{"formula": "OH-terminated a-SiO2 (rearranged) after substitution of F for 2.8 OH per nm²", "case": "1.45 nm² supercell", "xc": "r2SCAN+rVV10", "remark": "one patch of a glass that a learned potential made", "q_Si from Bader analysis before modification, averaged over surface Si that will bond to 1 added F [e]": 3.35, "mean net atomic charge (Bader) after modification, surface Si with 1 added F neighbours [e]": 3.37, "starting mean length of the surviving Si–O back bonds at surface Si to which 1 added F will be bonded [angstrom]": 1.628, "average length of the unbroken Si–O back bonds after surface modification, for surface Si atoms with 1 added F attached [angstrom]": 1.618}
{"formula": "W", "sg": "Im-3m, cubic", "case": "shear plane (112), shear direction [-1-11], constant isotropic confining pressure 8 GPa, all other stresses relaxed, stress and strain zeroed after pressurization", "xc": "r2SCAN meta-GGA", "remark": "not checked against measurements", "theoretical shear strength at the first true-stress peak [GPa]": 20.2, "engineering shear strain γ at the ideal shear strength [%]": 17.5}
{"formula": "polar orthorhombic ZrO2 (space group 29) with cation-site Ba at 3.12% and compensating O vacancies on 1.56% of the O sublattice", "case": "epitaxial constraint: polar phase (001), biaxial strain 0%, orientation of lowest energy for this phase, 1 SQS, Zr31BaO63", "xc": "HSE06 on r2SCAN+rVV10 geometries", "remark": "not checked against measurements", "calculated VBM–CBM gap (counting any defect levels) [eV]": 5.29}
{"formula": "OH-terminated amorphous HfO2 (6.7 OH nm⁻²)", "case": "reaction Hf(NEtMe)4 → HfC12H32N4(H)* (in which the surface's O-H bond parts, with what it took from the surface in brackets; Hf(NEtMe)4 = tetrakis(ethylmethylamido)hafnium) at a full inhibitor layer of trimethoxy(propyl)silane (bound by Si(nPr)(OMe)3 + H* → SiC5H13O2* + CH4O; 2.5 per nm²), surface cell area 1.19 nm², p = 10 Pa", "xc": "transition-state theory on HSE06-D3(BJ)//r2SCAN+rVV10", "remark": "not checked against measurements; an unconfirmed saddle; one patch of a glass that a learned potential made; with estimated vibrations", "Arrhenius activation energy of the reaction from the adsorbed state at 250 °C [eV]": 2.27, "log10(k/s⁻¹) from the adsorbed state at 250 °C": -12.5, "log₁₀ of the forward reaction rate per surface site (s⁻¹) at 250 °C, back reaction ignored": -22.3}